Calculated properties

PBEsol on HSE06 geometries run on SiO2/4H-SiC stack with (0001) and (000-1) interfaces, Si vacancy (charge -3; spin moment 1 μB; 6.4 Å into the 4H-SiC from the interface at the C face (000-1) of 4H-SiC; nearest its centre are C at 2.1 Å, C at 2.1 Å and C at 2.1 Å) in a stack (remark: atoms' shifts narrowly missed their lab check; one small model of the interface) finished: initial-state contribution to the defect-induced C 1s binding-energy shift ΔE_B, averaged over 3 atoms 2.1 Å from the defect center (algebraically lower of 2 distinct shifts at that distance) = -2.43 eV, defect-induced chemical shift of the carbon 1s binding energy (initial state, one atom, higher-valued of 2 environments at 2.1 Å from the defect centre) = -1.32 eV, initial-state Si 2p binding-energy shift caused by the defect (mean over 2 atoms 3.0 Å from the defect's centre, the 4th highest in value of 4 sorts there) = -1.50 eV, initial-state ΔBE of Si 2p induced by the defect, mean of 6 atoms at 3.0 Å from the defect's centre, the 3rd most positive of 4 sorts at that distance = -1.42 eV, initial-state Si 2p core-electron binding energy shift (ΔCEBE) induced by the defect on one atom lying 3.0 Å from its centre, the 2nd of 4 classes at that radius from highest to lowest value = -1.38 eV, initial-state Si 2p BE shift due to the defect for the atom with the highest of 4 distinct values 3.0 Å from its center = -1.29 eV
rev-vdW-DF2 run on the reaction Mo(CH2CHCHCH2)3* + O* → Mo(CH2CHCHCH2)2(CH2CHCCH2)* + OH* on Mo(110) (remark: this method puts whole depositions too far uphill) finished: reaction energy with each species adsorbed separately = 0.94 eV
HSE06 on r2SCAN geometries run on amorphous oxide with a metal composition of In:Ga:Zn = 3:1:1, Ga atom (bonded to 4 O at 1.81 to 1.86 Å), defect-free quenched configuration #6 (remark: such values missed their lab check; a learned potential made the glass) finished: ⁷¹Ga QCC (C_Q) = 16.2 MHz
LAK on r2SCAN geometries run on underdense amorphous InGaZnO4 of density 5.53 g/cm³, In atom (bonded to 5 O; to 6 O without the defect; 2.65 Å from the defect) at an O vacancy with one H 2.7 Å away (charge -1; as H on metal; the missing O was bonded to 1 Ga and 2 Zn; the metals nearest to the vacant site are Ga at 1.4 Å, Zn at 1.8 Å, Ga at 2.9 Å, Zn at 3.4 Å and Ga at 3.7 Å) (remark: such values missed their lab check, which had only other elements; a learned potential made the glass; metals trap two of the electrons, and in HSE06 such forms are almost never as stable as charge +1) finished: ¹¹⁵In quadrupolar coupling constant C_Q = -299 MHz
optB88-vdW on rev-vdW-DF2 geometries run on bare Ga2O3(010) in its β phase, ordered monolayer of the amine C18H39N (R-NH2 → RNH2*, R = octadecyl), 4.37 × 10¹⁴ molecules/cm², 3 per cell (remark: this kind of calculation missed its lab check; such changes were mostly too negative; includes a rearrangement of the surface) finished: work function change upon coating (vacuum level shift, no band bending) = -2.48 eV
G0W0@ωB97X-D3(BJ)//ωB97X-D3(BJ) run on gaseous SeOF3, name: trifluorooxoselenium (remark: not checked against measurements) finished: IE of occupied level 1, numbered from the top with degenerate levels merged = 12.3 eV, IE of occupied level 2, numbered from the top with degenerate levels merged = 13.5 eV, IE of occupied level 3, numbered from the top with degenerate levels merged = 14.2 eV, IE of occupied level 4, numbered from the top with degenerate levels merged = 15.6 eV, IE of occupied level 5, numbered from the top with degenerate levels merged = 15.8 eV, IE of occupied level 6, numbered from the top with degenerate levels merged = 16.0 eV
r²SCAN run on non-crystalline In-Zn oxide of metal composition In:Zn = 1:2, O atom (bonded to 1 In and 3 Zn; to 1 In and 4 Zn without the defect; 3.60 Å from the defect) at interstitial H (charge -1; as a hydroxyl; nearest metals Zn at 2.4 Å, Zn at 2.5 Å, Zn at 2.5 Å, Zn at 2.5 Å and In at 3.1 Å) (remark: such values missed their lab check; a learned potential made the glass; it may ionize in a larger cell; metals trap two of the electrons, and in HSE06 such forms are almost never as stable as charge +1; includes a lasting rearrangement of the glass) finished: ¹⁷O quadrupolar coupling constant C_Q = -2.11 MHz, electric field gradient asymmetry parameter = 0.50
PBEsol on HSE06 geometries run on alpha-gallium nitride, substitutional Tc on the Ga site, charge +1, spin 1/2, about Cs symmetry, nucleus: Ga with 4 N at 1.94 to 1.97 Å, 3.28 Å from the atom with the most spin, mean of 2 alike (remark: the isotropic part lacks core polarization) finished: isotropic hf interaction constant a of ⁶⁹Ga = 8.44 MHz, axial hyperfine coupling constant b of ⁶⁹Ga (with A∥ = a + 2b) = 1.83 MHz